First-principles data

Within r2SCAN+rVV10 shifted to the HSE06 gap, C9H16N3O5P (P-1) is found to have a refractive index at 589 nm (at 35° from a) of 1.55, a refractive index at 589 nm (at 30° from c) of 1.75 and a refractive index at 589 nm (nearly perpendicular to the ac plane) of 1.77.